First-principles data

Compound, Symmetry, Method, Mass-specific isochoric heat capacity at 298 K [J g⁻¹ K⁻¹]
zinc(II) oxide, #156, DFT-r2SCAN, 0.490